Simulation summary

Within r²SCAN-D4//PBE0-D3(BJ), the gas-phase reaction MoO(OiPr)4 → MoO(OH)(OiPr)3 + propene (remark: not checked against measurements) is found to have an enthalpy of activation at 298 K (one step) of 208.9 kJ/mol. the gas-phase reaction Sn(OiPr)4 + H2O → Sn(OH)(OiPr)3 + iPrOH was studied in PBE0-D3(BJ) (remark: not checked against measurements; the saddle lies below the separated products; the reactants first form a complex; the barrier from the reactants' complex may be much higher), where its one-step enthalpic barrier at 298 K, measured from the isolated reactants equals -10.1 kJ/mol and its entropy of activation at 298 K and 1 bar (elementary step, from separated reactants) equals -142 J/(mol K).